Computed values

Mo2CrS2Se4 [P3m1, No. 156], (0001) in-plane biaxial strain of -3%, no out-of-plane cell relaxation; HSE06 hybrid DFT (remark: not the ground state; doubtful); calculated electronic band gap: 0.2 eV
SrMg2P2 [I4/mmm]; DFT (PBEsol); conduction-band effective mass: 0.27 m₀
BaMn2P2O [P4/mmm, No. 123]; DFT (PBEsol); bulk elastic modulus: 72 GPa
LaInCu2O4 [P-3m1, No. 164]; GW (G₀W₀@r2SCAN); calculated electronic band gap: 1.5 eV
Ga3AlSb4 [Amm2]; DFT (PBEsol); mean atomic volume: 29 Å3/atom
AgTaCl6 [R-3, No. 148], at p = 1.5 GPa; rev-vdW-DF2; lowest q = 0 optical phonon frequency ν_opt (minus sign if imaginary): 49.62 cm^-1
BaMgO2 [Pnma]; PET-OMat-S (machine-learned potential); Hill shear modulus: 37.59 GPa; E_Hill: 98.18 GPa; relative total energy (P4/nmm phase taken as zero): 29.96 meV per atom; νH: 0.306; longitudinal wave speed cL in a polycrystal: 5.220 km/s; polycrystalline transverse sound velocity: 2.760 km/s
orthorhombic copper germanium selenide; HSE12s+SOC (remark: doubtful); calculated smallest valence-to-conduction band gap at the same k-point: 0.287 eV; vs expt.: band gap 0.8 eV
InGa3As3N [Pm, No. 6], [001] axis strained uniaxially by +3.6%; DFT (PBEsol); mean atomic volume: 21 Å3/atom
LiAgB2S4 [I-4, No. 82]; DD-r2SCANH; calculated electronic band gap: 3.4 eV
Sc6CoNi3Zn2 [I4mm, No. 107]; r2SCAN+rVV10; mean atomic volume: 16 Å3/atom
Tl3BiSe4 [I4/mmm, No. 139]; PET-MAD-S 1.6 (machine-learned potential); mean atomic volume: 29 Å3/atom
ordered Ta2Ga0.5In0.5C [P-6m2, No. 187]; PET-OMat-S (machine-learned potential); elastic constant C44: 121.7 GPa; νH: 0.259; longitudinal wave speed cL in a polycrystal: 4.957 km/s; polycrystalline transverse sound velocity: 2.828 km/s; Debye temperature (elastic): 378.4 K
VPt3 [Pm-3m, No. 221], [111] axis strained uniaxially by +2%; LAK; calculated electronic band gap: 0.0 eV
LaZnGe [P4/nmm, No. 129]; HSE06 hybrid DFT; density of states within about 0.2 eV of the Fermi energy: 0.798 states/eV per atom; elastic constant C11: 55.23 GPa; elastic constant C12: 43.74 GPa; elastic constant C13: 43.73 GPa; elastic constant C33: 96.95 GPa; elastic constant C44: 26.60 GPa
NaCuZnSnSe4 [I-4]; vdW-DF-C09; ΔEf: -0.5 eV per atom
LiBa4AuC2O10 [I-42m, No. 121]; HSE06 hybrid DFT; calculated electronic band gap: 4.0 eV
HfTi2 [P6/mmm, No. 191], in the unit cell of HfZr2; DFT (PBEsol); lowest q = 0 optical phonon frequency ν_opt (minus sign if imaginary): 68.16 cm^-1; ρph(300 K) in the ab plane: 89.28 μΩ·cm; c-axis resistivity due to electron-phonon scattering at room temperature: 102.7 μΩ·cm; electron-phonon coupling constant λ: 0.495; 300 K electron mean free path: 2.755 nm
CsRbNa2Ti2O6 [Amm2], +3.6% uniaxial strain along [100], other dimensions held; r2SCAN meta-GGA; energy difference ΔE with respect to the unstrained lattice: 13.11 meV per atom; uniaxial normal stress (compression negative): 7.406 GPa
TiNbCN [P21/m, No. 11]; HISS; mean atomic volume: 10 Å3/atom
MgLaScCd [F-43m, No. 216], [100] axis strained uniaxially by -1%; r2SCAN meta-GGA; lowest q = 0 optical phonon frequency ν_opt (minus sign if imaginary): 96.42 cm^-1
LiAlSe2O8 [C2/m, No. 12]; MS-PBEl; mean atomic volume: 13 Å3/atom
Cu2TeI6 [R-3, No. 148]; r2SCAN+D3(BJ); mean atomic volume: 35 Å3/atom
TaReMoP3 [Cm, No. 8]; SCAN; density of states within about 0.2 eV of the Fermi energy: 0.392 states/eV per atom